Computed values

| Crystal | Symmetry | Functional | Remark | Enthalpy of formation [eV/atom] |
|---|---|---|---|---|
| ordered KMg0.5Zn0.5F3 | No. 225 | PET-MAD-S 1.6 (machine-learned potential) | - | -3.23 |
| SnPb3O6 | No. 148 | r2SCAN | - | -1.30 |
| ordered Mg0.25Zn0.75S0.5Te0.5 | No. 6 | optB88-vdW | doubtful: it includes the strain energy of another functional's geometry | -0.75 |
| ordered IrAsTe0.75Se0.25 | No. 146 | LDA | doubtful: it includes the strain energy of another functional's geometry | -0.45 |
| Ta3TiC2P2 | No. 156 | vdW-DF-cx | - | -0.97 |
| FeRuBaO6 | No. 149 | PBEsol | doubtful | -1.61 |
| Ti2CuAl5 | Cmmm | r2SCAN | - | -0.46 |
| WNbSi2C4 | No. 156 | PBEsol | - | 0.13 |
| ordered GeS0.5Se1.5 | No. 8 | rVV10 | - | -0.21 |
| AlCo2Ge | No. 123 | optB88-vdW | - | -0.31 |
| Ru3WTi4 | No. 123 | r2SCAN+rVV10 | doubtful: it includes the strain energy of another functional's geometry | -0.62 |
| ordered Sr0.5Ca0.5MoO4 | No. 82 | PBEsol | - | -2.63 |
| TaNi2Si2 | I4/mmm | RPA@r2SCAN | - | -0.42 |
| In4AlNSb4 | R3m | HSE06 | - | 0.07 |
| Mg4GeSe5 | No. 87 | HSE06 | doubtful: the cell's symmetry or starting geometry may have kept it from a lower structure | -1.14 |
| BiYO2S | No. 156 | MACE-MPA-0+D3(BJ) (machine-learned potential) | - | -2.27 |
| AgZrIn | No. 194 | r2SCAN | - | -0.24 |
| BiYNa2Te2Se2 | No. 10 | r2SCAN | - | -1.25 |
| Hg3S2Se | No. 15 | r2SCAN | - | -0.23 |
| MgRh6Si4 | P-6m2 | r2SCAN | - | -0.85 |
| Au2CsCl2I | No. 11 | PBEsol | - | -0.72 |
| Ti3Zn2Sn | P4/mmm | r2SCAN+SOC | - | -0.20 |
| ZnCuBa4 | No. 123 | r2SCAN+SOC | - | -0.05 |
| RhMgLiH6 | No. 216 | mBEEF | - | -0.38 |
| AlInSe3 | No. 12 | vdW-DF-cx | - | -0.64 |
| Ag2Ca3 | No. 164 | r2SCAN+SOC | - | -0.19 |
| La2AsO2 | No. 139 | SCAN+rVV10 | - | -3.00 |
| ordered ReSTe0.75Se0.25 | No. 160 | HSE06 | - | -0.49 |
| TiYB4 | No. 71 | HSE06 | doubtful: it includes the strain energy of another functional's geometry | -0.75 |
| ZnWSe4 | C2/c | PBEsol | doubtful: it includes the strain energy of another functional's geometry | -0.13 |
| CoSbTe | No. 198 | HSE06 | - | -0.19 |
| MgSrS2O8 | No. 164 | r2SCAN | - | -2.27 |